At the SCAN+rVV10 level, NiCuSn$_2$ [#164] shows a mean density of states in a window of roughly ±0.2 eV centred on E$_F$ of 0.381 states/eV per atom and a Fermi-surface average of v$_F$ of 8.789 10⁵ m/s. According to r2SCAN+SOC, BaY$_4$In$_5$(110) [#123] (8.0 Å thin film) has a mean density of states in a window of roughly ±0.2 eV centred on E$_F$ of 0.827 states/eV per atom. According to HISS, a (10$\bar{1}$0)-oriented slab of Nb$_2$IrAl$_3$ (thickness: approx. 9 Å, indexing: ordered cell, substitution: Ga for outermost Al) has a mean density of states in a window of roughly ±0.2 eV centred on E$_F$ of 0.348 states/eV per atom. At the HISS level, AgCu$_5$(110) [#123] (5.6 Å thin film) shows a mean density of states in a window of roughly ±0.2 eV centred on E$_F$ of 0.293 states/eV per atom. According to r²SCAN, the (100) surface of Ba2Au [I4/mcm] (3.9 Å film) has a mean density of states in a window of roughly ±0.2 eV centred on E$_F$ of 0.947 states/eV per atom. At the LDA level, Zr$_8$N$_2$O(010) [#12] (7.6 Å thin film) shows a mean density of states in a window of roughly ±0.2 eV centred on E$_F$ of 0.820 states/eV per atom. At the r²SCAN level, a (110)-oriented slab of Fe$_4$PtNi (thickness: approx. 8 Å, indexing: ordered cell, substitution: Ru for outermost Fe) shows a mean density of states in a window of roughly ±0.2 eV centred on E$_F$ of 0.915 states/eV per atom, a spin polarization around the Fermi energy of -17.12 % and a max. atomic spin moment m$_s$ of 3.106 Bohr magnetons. According to vdW-DF3-opt2, a (11$\bar{2}$0)-oriented slab of Ba$_2$Pt (about 9 Å thick, with copper in place of the outermost platinum) (remark: doubtful) has a mean density of states in a window of roughly ±0.2 eV centred on E$_F$ of 0.937 states/eV per atom. At the vdW-DF-C09 level, Y$_4$IrAg$_3$(110) [#123] (12.4 Å thin film) (remark: doubtful) shows a mean density of states in a window of roughly ±0.2 eV centred on E$_F$ of 0.774 states/eV per atom. At the PBEsol+SOC level, ScCoH$_3$ [#63] shows a mean density of states in a window of roughly ±0.2 eV centred on E$_F$ of 0.240 states/eV per atom. At the vdW-DF3-opt1 level, Ti$_8$Nb [#139] shows a mean density of states in a window of roughly ±0.2 eV centred on E$_F$ of 1.685 states/eV per atom. At the LDA level, Ti$_3$C$_2$N(010) [#71] (6.4 Å thin film) shows a mean density of states in a window of roughly ±0.2 eV centred on E$_F$ of 0.276 states/eV per atom. According to PBEsol, the (10-10) surface of Sc3Ir2Co [P-3m1] (3.9 Å film) has a mean density of states in a window of roughly ±0.2 eV centred on E$_F$ of 0.687 states/eV per atom and a max. atomic spin moment m$_s$ of 0.000 Bohr magnetons. According to r²SCAN, the (100) surface of Fe2Pt3 [Fdd2] (4.6 Å film) has a mean density of states in a window of roughly ±0.2 eV centred on E$_F$ of 0.736 states/eV per atom, a spin polarization around the Fermi energy of -49.51 % and a max. atomic spin moment m$_s$ of 3.445 Bohr magnetons. At the PBEsol+SOC level, Hf$_3$Mn$_2$Ag [#123] shows a mean density of states in a window of roughly ±0.2 eV centred on E$_F$ of 0.807 states/eV per atom. According to PBEsol+U+SOC, a (001)-oriented slab of Ba$_2$Sr$_2$Zn (with a thickness of about 13 Å, orientation given in the ordered crystal's own axes) has a mean density of states in a window of roughly ±0.2 eV centred on E$_F$ of 1.157 states/eV per atom. At the HSE06 level, CaMg$_2$Y$_3$(110) [#123] (10.6 Å thin film) shows a mean density of states in a window of roughly ±0.2 eV centred on E$_F$ of 0.976 states/eV per atom. According to LDA, MnRu$_5$Al$_4$ [#123] has a mean density of states in a window of roughly ±0.2 eV centred on E$_F$ of 0.753 states/eV per atom, a spin polarization around the Fermi energy of 22.11 % and a max. atomic spin moment m$_s$ of 2.341 Bohr magnetons. According to HSE06, TiW$_3$(110) [#225] (6.7 Å thin film) has a mean density of states in a window of roughly ±0.2 eV centred on E$_F$ of 0.771 states/eV per atom. According to WC, Rh (rhodium) [#166] has a mean density of states in a window of roughly ±0.2 eV centred on E$_F$ of 1.523 states/eV per atom and a Fermi-surface average of v$_F$ of 4.023 10⁵ m/s. According to r²SCAN, the (110) surface of Ti4RuFe3 [P4/mmm] (10.4 Å film) has a mean density of states in a window of roughly ±0.2 eV centred on E$_F$ of 0.660 states/eV per atom. At the LDA level, Ag$_5$Cu$_3$(100) [#12] (13.5 Å thin film) shows a mean density of states in a window of roughly ±0.2 eV centred on E$_F$ of 0.314 states/eV per atom. At the HSE06 level, the (111) surface of Fe (iron) [#225] (7.9 Å thin film) shows a mean density of states in a window of roughly ±0.2 eV centred on E$_F$ of 0.492 states/eV per atom and a spin polarization around the Fermi energy of -54.91 %. According to LDA, YZn$_3$(001) [#62] (14.9 Å thin film) has a mean density of states in a window of roughly ±0.2 eV centred on E$_F$ of 0.622 states/eV per atom. According to LDA, a (100)-oriented slab of AuIn$_3$ (about 10 Å thick, with copper in place of the outermost indium) (remark: doubtful: the cells may differ in a second way, such as a distortion that only some of them made, so their differences needn't come from the stated change) has a mean density of states in a window of roughly ±0.2 eV centred on E$_F$ of 0.481 states/eV per atom. According to MS0, a (100) film of Ag8Ge (about 9 Å thick, with Au for the outermost Ag) (remark: doubtful) has a mean density of states in a window of roughly ±0.2 eV centred on E$_F$ of 0.244 states/eV per atom. According to LDA, BaPdP(100) [#109] (10.9 Å thin film) has a mean density of states in a window of roughly ±0.2 eV centred on E$_F$ of 0.661 states/eV per atom. According to PBEsol, Ba$_6$Pt$_2$Au(10$\bar{1}$0) [#162] (6.8 Å thin film) has a mean density of states in a window of roughly ±0.2 eV centred on E$_F$ of 0.722 states/eV per atom. At the r²SCAN level, Ta$_3$W$_2$C$_5$ [#71] shows a mean density of states in a window of roughly ±0.2 eV centred on E$_F$ of 0.357 states/eV per atom. According to HSE06, a (100)-oriented slab of TiAu (about 14 Å thick, with silver in place of the outermost gold) has a mean density of states in a window of roughly ±0.2 eV centred on E$_F$ of 0.462 states/eV per atom, a spin polarization around the Fermi energy of 2.14 % and a max. atomic spin moment m$_s$ of 1.289 Bohr magnetons. At the HSEsol level, HfCu$_2$(10$\bar{1}$1) [#191] (15.6 Å thin film) shows a mean density of states in a window of roughly ±0.2 eV centred on E$_F$ of 0.470 states/eV per atom. According to HISS, the (110) surface of AuZn4Ga [P4/mmm] (4.8 Å film) (remark: doubtful) has a mean density of states in a window of roughly ±0.2 eV centred on E$_F$ of 0.332 states/eV per atom.